According to r2SCAN meta-GGA, NiPd3Zn4 (space group I4/mmm) has a zz component of the Zn electric-field-gradient tensor in its principal axis system of 0.67 ×10²¹ V/m², an asymmetry parameter of the electric field gradient at Zn of 0.57, a Zn NQCC (absolute value) of 1.97 MHz and a highest-frequency Zn NQR line of 0.559 MHz.
According to r2SCAN+rVV10, C4H9Cl3Sn (space group P21/m) has a zz component of the Sn electric-field-gradient tensor in its principal axis system of -23.3 ×10²¹ V/m² and an asymmetry parameter of the electric field gradient at Sn of 0.06.